{"formula": "cleavage of hydrogen from surface-bound N(CH₃)₃, with CH₃N(CH₂)CH₃ and H both staying adsorbed, on Al₃Ti(110) terminated by aluminum", "xc": "harmonic transition-state theory on rev-vdW-DF2", "remark": "this method missed its lab check on barriers; a lower minimum than the products' lies just after the saddle", "base-10 logarithm of the per-site reverse rate constant in s⁻¹ at 300 °C and unit coverages": 2.4}
{"formula": "tetragonal KNbO₃(001) thin film (space group P4mm) with aluminum (001) top and bottom electrodes shorted together", "case": "17 cation planes thick, ending in NbO2, fcc Al strained to fit the film, abrupt single-domain model", "xc": "RPBE on r2SCAN+rVV10 geometries", "remark": "the same calculation in r2SCAN+rVV10 missed its lab check; sensitive to the k-mesh; carriers spilled into the film in r2SCAN+rVV10, so barriers and fields reflect a pinned band edge, not the interface; includes any change in the interface's bonding", "change in electron Schottky barrier height on polarization reversal (P away from minus toward the electrode) [eV]": -0.02}
{"formula": "amorphous InGaZnO_x (In/Ga/Zn molar ratio 1/3/2)", "case": "Ga atom (neighbours O at 1.84, 1.90, 1.99, 2.05 and 2.32 Å; H at 1.95 Å; nearest metal Zn at 2.74 Å; 1.95 Å from the defect) at interstitial H (charge 0; as H on metal; nearest metals Zn at 1.8 Å, Ga at 1.9 Å, Ga at 2.8 Å, Ga at 2.8 Å and Zn at 3.1 Å)", "xc": "LAK on r2SCAN geometries", "remark": "a learned potential made the glass; the isotropic part lacks core polarization; this form is never the stable one in HSE06", "⁶⁹Ga isotropic hyperfine coupling constant [MHz]": -206, "⁶⁹Ga hyperfine tensor principal component with the smallest absolute value [MHz]": -186, "intermediate-magnitude principal value of the ⁶⁹Ga hyperfine tensor [MHz]": -212, "principal ⁶⁹Ga hyperfine coupling constant of largest magnitude [MHz]": -218}
{"formula": "amorphous Al2O3 with 7.2 OH per nm²", "case": "reaction OH* + triazole → C2H2N3* + H2O (triazole = 1,2,4-triazole), 1.11 nm² cell", "xc": "r2SCAN+rVV10", "remark": "this method missed its lab check on barriers; a lower path may exist; includes a surface proton's move; one patch of a glass that a learned potential made; other bonds change too; the slab has a lower form", "barrier height measured from the adsorbed state [eV]": 1.05}
{"formula": "product complex of the gas-phase abstraction Ni(dmap)2 + OH → Ni(CH3N(CH3)CH2C(CH3)O)(dmap) + H2O", "case": "doublet; dmap: 1-dimethylamino-2-propoxide", "xc": "ωB97X-D3(BJ)", "entropy difference ΔS vs. free reactants (298 K, 1 bar) [J/(mol K)]": -92.4, "overall charge on the first reactant's atoms by Hirshfeld (stockholder) partitioning [e]": 0.22, "total spin population on the atoms of the first reactant": 1.00}
{"formula": "hcp Ru(0001) / 7.3 O atoms per nm² / CsCl-type NiAl(110) junction", "case": "lowest layer listed first, 13 and 7 surface cells matched, strain within 1.1%, close-packed rows parallel", "xc": "DFT-r2SCAN", "remark": "an idealized interface; a lower structure may exist", "⟨q_Bader⟩ of interlayer O [e]": -1.71, "closest O-Al approach [angstrom]": 1.76, "closest O-Ni approach [angstrom]": 2.04, "closest O-Ru approach [angstrom]": 2.23}
{"formula": "wurtzite AlN doped with La (16.7% of all cation sites), with the dopants filling adjacent c-planes in sequence", "case": "free of stress, Al₄₀La₈N₄₈ per cell, coherent 180° polarization switching through the hexagonal layered form", "xc": "r2SCAN+rVV10", "transition-state cell volume normalised by the number of cation sites [Å^3]": 23.58, "saddle-point c/a ratio": 1.314, "calculated Eg (at the transition state) [eV]": 0.95}
{"formula": "the reaction CH2CH* → CH2C* + H* on Si-terminated NiSi2(111)", "xc": "RPBE//rev-vdW-DF2", "activation barrier relative to the adsorbed reactant [eV]": 1.69}